First-principles data

| crystal | symmetry | system | method | on-site force constant along the stiffest axis (all other atoms fixed) [eV/Å²] | intermediate principal value of the onsite force-constant tensor Φii (all other atoms clamped) [eV/Å²] | on-site force constant along the softest direction (all other atoms fixed) [eV/Å²] |
|---|---|---|---|---|---|---|
| HfZrO4 | Pc | C on O's site next to W on Hf's site, polar orthorhombic phase, Hf and Zr in alternate (001) planes, charge 0, at a 3-fold site of O, C1 symmetry, atom: the defect's C, with 1 W, 1 Hf, 1 Zr and 4 O as neighbours | r2SCAN meta-GGA | 48.0 | 11.6 | 7.00 |
| monoclinic ZrO₂ | P2₁/c | defect pair of Ge replacing Zr and interstitial O, charge +2, at a 3-fold site of O, C1 symmetry, atom: the defect's O with the longer distance to its nearest O, with 1 O and 3 Zr as neighbours | r2SCAN meta-GGA | 22.9 | 12.6 | 5.07 |